Simulation summary

ligand exchange between MoF6 and SiH3N(CH3)2 to give Mo(N(CH3)2)F5 and SiH3F in the gas phase | transition-state theory with Eckart tunneling on ωB97M-V//ωB97X-D3(BJ) (remark: not checked against measurements; overstated, as the saddle lies below the reactants) | log10 of the reaction efficiency k/k_coll at 100 °C in the high-pressure limit: -6.9 | log10 of the reaction efficiency k/k_coll at 200 °C in the high-pressure limit: -6.9 | log10 of the reaction efficiency k/k_coll at 300 °C in the high-pressure limit: -6.8 | log10 of the reaction efficiency k/k_coll at 400 °C in the high-pressure limit: -6.8
hydroxylated monoclinic ZrO2(-111), with 4.5 bridging OH per nm², reaction [C2H5O]* + MoO2Cl2 → Cl* + [C2H5O]MoO2Cl at a full inhibitor layer of ethanol (bound by EtOH + OH* → C2H5O* + H2O; 4.5 per nm²), 1.33 nm² cell, gas at 10 Pa | transition-state theory on r²SCAN+rVV10 (remark: not checked against measurements; no saddle was found; the products lie above the transition state; with estimated vibrations) | log10 of the reactive sticking probability at 400 °C: 0.0
gas-phase reaction HN(CH3)2 + cyclo[NHSiH2NHSiH2] → CH3N(CH3)SiH2NHSiH2NH2, second reactant: a molecular model of a silazane ring of two Si; surface modeled: silicon nitride | transition-state theory with Eckart tunneling on ωB97M-V//ωB97X-D3(BJ) (remark: not checked against measurements; a structure keeps a stray imaginary mode) | log10 of the reaction efficiency k/k_coll at 100 °C in the high-pressure limit: -10.5 | log10 of the reaction efficiency k/k_coll at 200 °C in the high-pressure limit: -9.4 | log10 of the reaction efficiency k/k_coll at 300 °C in the high-pressure limit: -8.7 | log10 of the reaction efficiency k/k_coll at 400 °C in the high-pressure limit: -8.1
gas-phase abstraction Ir(EtCp)(chd) + CH3 → Ir(cyclo[C(CH2CH2)CHCHCHCH])(chd) + CH4, chd: 1,3-cyclohexadiene | transition-state theory with Eckart tunneling on ωB97M-V//ωB97X-D3(BJ) (remark: not checked against measurements) | log10 of the reaction efficiency k/k_coll at 100 °C in the high-pressure limit: -11.3 | log10 of the reaction efficiency k/k_coll at 200 °C in the high-pressure limit: -10.0 | log10 of the reaction efficiency k/k_coll at 300 °C in the high-pressure limit: -9.1 | log10 of the reaction efficiency k/k_coll at 400 °C in the high-pressure limit: -8.4
Ru(CO)3 + H2O → RuH(OH)(CO)3 (gas phase, oxidative addition) | transition-state theory with Eckart tunneling on ωB97M-V//ωB97X-D3(BJ) (remark: this method missed its lab check on rates; overstated, as the saddle lies below the reactants; may be far slower at low pressure) | log10 of the reaction efficiency k/k_coll at 100 °C in the high-pressure limit: -3.9 | log10 of the reaction efficiency k/k_coll at 200 °C in the high-pressure limit: -4.0 | log10 of the reaction efficiency k/k_coll at 300 °C in the high-pressure limit: -4.1 | log10 of the reaction efficiency k/k_coll at 400 °C in the high-pressure limit: -4.1
vapor-phase conversion of VOCl3 and CO to VCl3 and CO2 via oxygen transfer | transition-state theory with Eckart tunneling on ωB97M-V//ωB97X-D3(BJ) (remark: this method missed its lab check on rates; spin-contaminated; part of the path wasn't followed, so the barrier may be higher; needs a change of spin, so may be far slower) | log10 of the singlet-channel reaction efficiency k/k_coll at 100 °C in the high-pressure limit: -24.4 | log10 of the singlet-channel reaction efficiency k/k_coll at 200 °C in the high-pressure limit: -20.0 | log10 of the singlet-channel reaction efficiency k/k_coll at 300 °C in the high-pressure limit: -17.1 | log10 of the singlet-channel reaction efficiency k/k_coll at 400 °C in the high-pressure limit: -15.0
bare TiN(100), reaction [C6H13S]* + Ru(tmm)(CO)3 → [C6H13S]Ru(tmm)(CO)2* + CO (Ru(tmm)(CO)3 = tricarbonyl(trimethylenemethane)ruthenium) at a full inhibitor layer of hexanethiol (bound by HexSH → C6H13S* + ½ H2; 5.6 per nm²), 1.78 nm² cell, gas at 10 Pa | transition-state theory on r²SCAN+rVV10 (remark: not checked against measurements; from a constrained structure, not a true saddle; with estimated vibrations) | log10 of the reactive sticking probability at 250 °C: -69.0
a-HfO2 with an OH site density of 6.7 sites/nm², reaction O-H* + Ta(NMe2)5 → O-Ta(NMe2)4* + HNMe2 (Ta(NMe2)5 = pentakis(dimethylamido)tantalum), cell footprint 1.19 nm², gas pressure set to 10 Pa | transition-state theory on HSE06-D3(BJ)//r²SCAN+rVV10 (remark: r2SCAN+rVV10 missed its lab check on sticking probabilities; a lower, reacted state exists; an upper limit; no saddle was found; one patch of a glass that a learned potential made) | log10 of the reactive sticking probability at 250 °C: 0.0